Calculated properties

- NbTiPt6 in P4/mmm: DFT-PBEsol formation energy -0.70 eV/atom